* amorphous SiO2 network, one CH4 molecule, saddle point at a single cell's diffusion bottleneck, in an Si7O7 ring, centered 2.02 Å from the closest atom of the guest-free glass, closest contact d(H–O) = 1.96 Å: r2SCAN+rVV10 (remark: a learned potential made the glass) 7th highest harmonic normal-mode frequency of the gas species with the glass network fixed 1360 cm-1, 8th highest harmonic normal-mode frequency of the gas species with the glass network fixed 1350 cm-1, 9th highest harmonic normal-mode frequency of the gas species with the glass network fixed 1300 cm-1, 10th highest harmonic normal-mode frequency of the gas species with the glass network fixed 440 cm-1, 11th highest harmonic normal-mode frequency of the gas species with the glass network fixed 350 cm-1, 12th highest harmonic normal-mode frequency of the gas species with the glass network fixed 320 cm-1